With RPBE//rev-vdW-DF2, we obtain for the reaction ZrCp2Cl2* + SiCl3* → ZrCp2Cl* + SiCl4* on Si-terminated ZrSi2(021) (axes c < a < b) (remark: this method puts whole depositions too far uphill) an energy change of the surface reaction, each species adsorbed on its own of 0.56 eV.
Calculations on Ca substituting for Ga neighboring a vacant Ga site (Ca_Ga–Vac_Ga) in beta-Ga2O3 (on the Ga site with 4 O neighbours at a mean 1.84 Å and the Ga site with 6 O neighbours at a mean 2.00 Å, net spin 0 μB at charge -2 and 1 μB at charge -3, in a metastable form at charge -2) with HSE06 (remark: one charge is never the lowest (negative U); may be a broken-symmetry spin state; the pair isn't bound at some charges; an unsure charge correction; the host also self-traps holes; such energies were too low in their lab check) yield an Eem for hole capture at q = -3 (vertical, if radiative) of 0.60 eV and an E_opt (vertical), hole photoionization to the valence band from charge -2 of 3.02 eV.
Calculations on a Zn atom (bonded to 4 O at 1.93 to 2.00 Å) in amorphous Ga-Zn-O with Ga:Zn = 2:1 (defect-free, quenched sample 5) with HSE06 on r2SCAN geometries (remark: such values missed their lab check; a learned potential made the glass; the sign means little, as η is near 1) yield a nuclear quadrupole coupling constant C_Q of ⁶⁷Zn of -8.6 MHz.
Calculations on an In atom (bonded to 5 O; 3.66 Å from the defect) at interstitial H (charge +1; as a hydroxyl; nearest metals Ga at 2.5 Å, In at 2.7 Å, Ga at 2.9 Å, In at 3.1 Å and Zn at 3.1 Å) in melt-quenched amorphous InGaZnO4 (quench rate 3 K/ps) with LAK on r2SCAN geometries (remark: such values missed their lab check, which had only other elements; a learned potential made the glass) yield a C_Q(¹¹⁵In) of 374 MHz.
Calculations on Nb substituting for Si (Nb_Si) in 4H-CSi (P6_3mc) (4H polytype, quasi-cubic (k) Si site, charge -1, 2 unpaired electrons, no free-carrier scattering, 1e20 defects/cm³) with HSE06 (partly with r2SCAN force constants) + T-matrix and Boltzmann transport (remark: the same calculation in r2SCAN missed its lab check on dopants that give free carriers; leaves out scattering by the defect's spin or reorientation; rough, as its electronic state depends on the k-points) yield an average phonon-defect scattering rate at 2 THz due to the mass difference only of 0.46 ns⁻¹, an average phonon-defect scattering rate at 3 THz due to the mass difference only of 3.1 ns⁻¹, an average phonon-defect scattering rate at 4 THz due to the mass difference only of 16 ns⁻¹, an average phonon-defect scattering rate at 6 THz due to the mass difference only of 300 ns⁻¹, an average phonon-defect scattering rate at 8 THz due to the mass difference only of 94 ns⁻¹ and an average phonon-defect scattering rate at 12 THz due to the mass difference only of 60 ns⁻¹.
With HSE06, we obtain for Hg substituting for Ti (Hg_Ti) in rutile (O2Ti) (charge -1, spin 1/2, about Ci symmetry, nucleus: O with 3 Ti at 1.95 to 1.96 Å, 4.55 Å from the atom with the most spin, mean of 2 alike) (remark: this charge is never the stable one) a ¹⁷O HFC principal value Aii (lowest in magnitude) of -1.73 MHz, a ¹⁷O A-tensor eigenvalue of intermediate magnitude of -1.81 MHz, a ¹⁷O A-tensor eigenvalue of largest magnitude of -4.40 MHz and a core spin-polarisation contribution to A_iso(¹⁷O) of 0.50 MHz.
With r2SCAN ΔSCF on r2SCAN+rVV10 geometries, we obtain for a C atom (bonded to H and 2 C, and to Ir of the surface; one of 4 alike) of intact adsorbed aniline on Ir(111) slab with a p(2×2) array of O adatoms in threefold fcc positions (¼ monolayer) (coverage 0.98 per nm²) (remark: not checked against measurements; a bond of the surface opens) a core-level C 1s binding-energy shift (relative to C bonded to H and 2 C in gaseous aniline, a mean over 4 such atoms, after adding the adsorbate-free surface's work function) of 0.15 eV, an initial-state part of the C 1s shift (relative to C bonded to H and 2 C in gaseous aniline, a mean over 4 such atoms, after adding the adsorbate-free surface's work function) of 2.76 eV and a final-state (screening) part of the C 1s shift (relative to C bonded to H and 2 C in gaseous aniline, a mean over 4 such atoms, after adding the adsorbate-free surface's work function) of -2.61 eV.
With harmonic transition-state theory on RPBE//rev-vdW-DF2, we obtain for the reaction MoI2* + H* → MoI* + HI* on Mo(111) a log10 of the forward reaction rate per site in s⁻¹ at unit coverages and 200 °C of -13.6, a log10 of the forward reaction rate per site in s⁻¹ at unit coverages and 300 °C of -8.9, a log10 of the forward reaction rate per site in s⁻¹ at unit coverages and 400 °C of -5.6 and a log10 of the backward rate constant in site⁻¹ s⁻¹ at 300 °C and unit coverages of 11.7.